First-principles data

V_Si near the SiO2/Si(001) interface, model 3, 7.6 Å into the Si from interface 1, Si coordination 4 / hybrid DFT (HSE06) (remark: one site in one model; one charge is only metastable; this method missed its lab check) / charge transition level above the Si VBM for +2 → +1, at the fixed geometry of the initial charge state: -0.06 eV / relaxation energy after the vertical transition from charge +2 to +1: 0.18 eV / charge transition level above the Si VBM for +1 → +2, at the fixed geometry of the initial charge state: -0.41 eV / relaxation energy after the vertical transition from charge +1 to +2: 0.17 eV / mass-weighted atomic displacement on charge capture or emission, ΔQ (+2/+1): 2.2 amu^½ Å